Calculated properties

* Ti2GeAs3 [P-4m2]: HSE06 hybrid DFT formation energy -0.66 eV/atom
* BaCaSnBiO6 [F-43m], pressurized to 3 GPa: DFT-LDA theoretical band gap 0.00 eV
* Ga3AlP2As2 [Fmm2], biaxial ε∥ = +1.5%, (100) plane: HSE06 hybrid DFT lattice constant a 7.815 Å, lattice constant b 7.990 Å, lattice constant c 11.31 Å, density 4.214 g/cm³, mean distance to the nearest neighbour 2.411 Å, shortest distance from P to its first shell of neighbours 2.394 Å
* Cu2CdHfSe2Te2 [Fmm2]: r2SCAN meta-GGA density 6.372 g/cm³, mean distance to the nearest neighbour 2.527 Å, lattice constant a 8.521 Å, lattice constant b 8.574 Å, lattice constant c 11.86 Å, mean distance from the Hf site to its 4 nearest neighbours 2.632 Å
* Nb3MoC4 [I4/mmm], in the Zr3MoC4 lattice: r²SCAN+SOC density of states within about 0.2 eV of the Fermi level 0.490 states/eV per atom
* C7H8O2Te [P-1], under uniaxial strain of -0.75% in the [010] direction: HSE06+D3 longest distance from O to its first shell of neighbours 1.422 Å, mean transverse strain 0.305 %
* Fe2PtCo2Ni2 [C2/m]: MACE-MPA-0 (machine-learned potential) (remark: without LO-TO splitting) highest zone-center phonon 227 cm-1
* SiH4 (silane) [C2/c]: vdW-DF3-opt1 volume 11.7 Å³/atom
* CdTi2C [R-3m]: r2SCAN meta-GGA density of states within about 0.2 eV of the Fermi level 0.476 states/eV per atom, mean Fermi velocity 3.605 10⁵ m/s
* KVBr6 [F-43m]: r2SCAN meta-GGA onset of strong absorption (10 per μm) 0.936 eV, reflectance at 589 nm 5.430 %, refractive index at 589 nm 1.321, extinction coefficient at 589 nm 0.448, refractive index at 193 nm 1.432, extinction coefficient at 193 nm 0.073
* Ba4NiAgO8 [Cmmm], under uniaxial strain of -2% in the [100] direction: PBEsol+DMFT largest lasting moment of a d shell in the paramagnet 0.103 μB, largest instantaneous moment of a d shell 1.204 μB, mass enhancement of the quasiparticles 1.133
* Nb2CoCu [I4/mmm], under uniaxial strain of -3% in the [110] direction: r2SCAN meta-GGA density of states within about 0.2 eV of the Fermi level 0.813 states/eV per atom, energy relative to the unstrained cell 11.96 meV/atom, uniaxial stress, positive in tension -9.172 GPa
* C6H6S6 [P2_1/c], pressurized to 6 GPa: HSE06+D3 theoretical smallest direct gap 3.275 eV
* BaNi2Ga [P63/mmc]: HSE06 hybrid DFT formation energy -0.31 eV/atom
* As3Cl14Br [I4/m]: r2SCAN meta-GGA electron effective mass 0.44 m_e
* MnPtFe6 [P-6m2]: GGA-PBEsol (remark: doubtful) magnetic moment 0.27 μB/atom
* Mg2CdZnO4 [P3m1], biaxial ε∥ = -1.2%, (0001) plane: vdW-DF-cx volume 13.1 Å³/atom
* Zr2CoPtCu2In2 [P-4m2]: r2SCAN meta-GGA magnetic moment 0.19 μB/atom
* Fe4CoPd2Ni [I4/mmm], +2.4% biaxial strain in the (001) plane: GGA-PBEsol energy relative to the unstrained cell 9.664 meV/atom, mean in-plane stress, positive in tension 5.049 GPa
* Ge3Si2C [P3m1], +1.5% uniaxial strain along [0001]: r2SCAN meta-GGA volume 18.4 Å³/atom
* Cd2Sn4Se5Te [P3m1], in the Pb2Sn4Se5Te lattice: r2SCAN meta-GGA mean distance to the nearest neighbour 2.865 Å, mean distance from the Cd site to its 6 nearest neighbours 3.026 Å
* Ba3SiO [Pm-3m]: MACE-MPA-0 (machine-learned potential) formation energy -1.19 eV/atom
* MnRuSi [Cm]: v2-sregTM density of states within about 0.4 eV of the Fermi level 0.362 states/eV per atom, largest spin moment on one atom 2.308 μB
* Ti2Zr2CN3 [R-3m]: PET-MAD-S 1.6 (machine-learned potential) shear modulus (Hill average) 162.7 GPa, Young's modulus (Hill average) 400.7 GPa, elastic constant C11 456.1 GPa, elastic constant C12 143.2 GPa, elastic constant C13 150.8 GPa, elastic constant C33 435.8 GPa